Calculations on an isolated neutral Ar–Cd atom pair (lowest-energy spin-unrestricted solution found) with scalar-relativistic MP2 (remark: the basis may hold a barely bound electron too tightly; unlike r2SCAN's) yield a net number of unpaired electrons at 0.45 Å of 2.

Calculations on the reaction Cl* + H* → HCl(g) (recombinative desorption) at the two atoms of one dimer (Si-Cl and Si-H) on otherwise H-covered Si(001)-2×1, with one Sb atom just under the site (2.36 nm² cell) with rev-vdW-DF2//r²SCAN+rVV10 (remark: r2SCAN+rVV10 missed its lab check on barriers) yield an activation energy Ea of 1.92 eV, a reverse barrier from the adsorbed products of 0.10 eV and an overall reaction barrier, maximum energy rise from any state to a subsequent state, including product desorption of 1.94 eV.

With HSE06 on r²SCAN geometries, we obtain for ordered Ga-for-C substitution (1 per 16 C sites) in C [Fd3̄m] (neutral C₁₅Ga supercell, space group F4̄3m, (111)[112̄] shear, all other stress components relaxed) (remark: on a coarse k-mesh that may miss the band edges) a band gap at the r2SCAN peak stress (highest occupied to lowest unoccupied level, zero if the solute adds carriers) of 0.00 eV.

Calculations on the reaction cyclo[CH2CH2CH2CH2CH2]* → cyclo[CH2CH2CH2CH2CH]* + H* on Cu(111) with harmonic transition-state theory on RPBE//rev-vdW-DF2 yield a log10 of the site-normalized backward rate constant in s⁻¹ at unit coverages, 300 °C of 9.7 and a base-10 logarithm of the reactive sticking coefficient at 300 °C of -20.4.

Calculations on Mg_Zn-Li_Zn in ZnO (charge -1, atom: O with 1 Mg at 1.92 Å, 2 Zn at 1.92 Å and 1 Li at 1.98 Å, 1.9 Å from the defect) with r2SCAN yield an O Bader charge q (ground state) of -1.39 e and a shift in the QTAIM atomic charge of O from its value in the defect-free crystal of -0.12 e.

With PBE0-D3(BJ) on r²SCAN+rVV10 geometries, we obtain for the reaction Si-O + NH3 → Si-NH2 + H-O of one molecule with one Si-O bond in porous OSG (SiCOH) network of composition Si₂₇C₁₈O₄₅H₅₄ with three Si atoms for every two methyl groups (for the bond with the lowest-energy transition state found) (remark: barely checked against measurements; the glass is a bond-switching model; probably about 0.2 eV too low, to judge by coupled cluster on molecules) a barrier to reaction from the molecule's energetically most favourable state beside the bond of 1.07 eV.

With r2SCAN, we obtain for a Rhᵢ center in β-Si₃N₄ (net magnetization 1 μB (q = -2), 0 μB (q = -3)) (remark: one charge is never the lowest (negative U); the same atoms are lower as another defect; such barriers missed their lab check, and real ones can be far lower) an electron capture barrier Eb (classical, CCD, initial charge state q = -2) of 0.00 eV, a Marcus barrier for electron capture in charge state -2 of 0.01 eV and a Marcus barrier for valence-band hole capture by the -3 charge state of 1.73 eV.

Calculations on an O atom (neighbours Ga at 1.84 Å (which has 3 O), Zn at 1.97 Å (4 O), In at 2.15 Å (4 O); 2.6 Å from the defect) at an O vacancy holding one H (charge 0; as H on metal; the missing O was bonded to 1 Ga and 2 Zn; nearest metals Ga at 1.7 Å, Zn at 2.1 Å, In at 2.6 Å, Zn at 3.0 Å and Zn at 3.4 Å) in amorphous InGaZnO₄ (a-InGaZnO₄) with r2SCAN (remark: not checked against measurements; a learned potential made the glass; this form is never the stable one in HSE06) yield an A_iso(¹⁷O) of -77.0 MHz, a smallest-magnitude ¹⁷O A-tensor principal component of -60.0 MHz, an intermediate-magnitude principal value of the ¹⁷O hyperfine tensor of -60.0 MHz and a ¹⁷O HFC tensor principal value of greatest magnitude of -111 MHz.

Calculations on a free-standing (011) slab of monoclinic (P21/c) Hf₀.₅Zr₀.₅O₂ with 8 cation layers (Hf and Zr on alternate atomic planes, top and bottom surfaces each with 3 × (2 F in place of one O) per 38 Å² cell) with r²SCAN+rVV10 (remark: not checked against measurements) yield a separation of cation layers 7 and 8 (layer 1 at the face with the higher vacuum level) of 1.696 angstrom.

Calculations on the (110) facet of CoSi₂, Co/Si-terminated, with adsorbed NO (periodic surface cell of 1.21 square nanometres) with harmonic free energies on rev-vdW-DF2 (remark: not checked against measurements; rough, and ignores reactions; a lower bound, as no denser layer was counted) yield a steady coverage at thermodynamic equilibrium under 10 Pa NO at 200 °C of 9.9 per nm², a steady coverage at thermodynamic equilibrium under 10 Pa NO at 300 °C of 9.9 per nm² and a steady coverage at thermodynamic equilibrium under 10 Pa NO at 400 °C of 9.9 per nm².

Calculations on an O atom (bonded to H and C; accepting an H bond from O, donating an H bond to O) of intact adsorbed acetylacetone (enol) on amorphous Al₂O₃ with a surface OH density of 7.2 nm⁻² (0.90 nm⁻² coverage) with r²SCAN ΔSCF on r²SCAN+rVV10 geometries (remark: one small patch, and a learned potential made the glass; the surface is metastable, as it has a lower form) yield an O 1s core ionization energy (relative to the vacuum level of the surface with no adsorbate, calibrated using one experimental peak) of 539.29 eV, an O 1s binding energy shift relative to the substrate peak of 3.26 eV, an initial-state part of BE(O 1s) − BE(substrate O 1s) of 2.84 eV and an O 1s core-level shift from the substrate line (final-state part only) of 0.42 eV.

Calculations on Hdmpd adsorbed on Ru(10-15) (Hdmpd: 2,4-dimethyl-1,3-pentadiene) with RPBE//rev-vdW-DF2 (remark: the same calculation in rev-vdW-DF2 missed its lab check) yield an adsorption energy, with more negative values meaning stronger binding of -1.56 eV and a formation energy ΔEf with respect to gaseous CH₄ and H₂ of 5.69 eV.

With PBEsol on r²SCAN geometries, we obtain for the (6,2) DSSF on (0001) in SiC [P6₃mc] (4H stacking, Zhdanov sequence taken in the direction of the Si face, hole density of 10×10²⁰ /cm³ in the valence band) (remark: not checked against measurements) a fault energy per unit area of 25.4 mJ/m².

With RPBE ΔSCF on r²SCAN+rVV10 geometries, we obtain for a surface Ta atom (bonded to 5 N, and to O of the adsorbate; 0.7 Å below the adsorbate-free surface's top heavy atom; one of 2 alike) beside intact adsorbed hexafluoroacetylacetone (enol) on bare cubic TaN(100), distorted (coverage 0.65 per nm²) (remark: its lab check passed, but had no case like this; the thin slab distorts; the surface is metastable, as it has a lower form; the slab is probably too thin, so it may be 0.4 eV off; its calibration, in a metal, may not carry over) a Ta 4f7/2 core-electron binding energy (CEBE) from EF on a scale anchored to one measured line of 23.93 eV.

With ωB97M-V//ωB97X-D3(BJ), we obtain for the gas-phase DEA reaction SnClI₃ + e⁻ → SnClI₂ + I⁻ (remark: not checked against measurements) an Eth (thermochemical, 0 K) of -0.69 eV.

Calculations on an O vacancy holding one H in amorphous In-Ga-Zn oxide (In:Ga:Zn = 5:1:6) with HSE06 (remark: a learned potential made the glass; not checked against measurements; leaves out levels buried in the valence band; some of its traps are shallow in r2SCAN, and may ionise in a larger cell) yield an inter-site standard deviation of the occupied defect-state Kohn-Sham eigenvalue, charge -1 of 0.28 eV.